Calculated properties

Calculations on the Co_Si defect in β-SiC (q = +1, n_def = 1 × 10²⁰ cm⁻³, no scattering by free carriers) with PBEsol (partly with r²SCAN force constants) + T-matrix and Boltzmann transport (remark: the same calculation in r2SCAN missed its lab check on dopants that give free carriers; the defect's scattering is probably a little low; may not be converged in the phonon mesh; from a small supercell, whose images affect the defect strongly) yield a LTC at 300 K with the defect modelled solely by changes in interatomic force constants of 355 W m-1 K-1.